Calculated properties

[DFT (r2SCAN)] ordered Hg0.4Zn0.6S (R3m): volume per atom = 22.0 Å³ per atom
[CHGNet 0.3.0+D3(BJ) (machine-learned potential)] As2SSe2 (R-3m), at 2 GPa: volume per atom = 20.6 Å³ per atom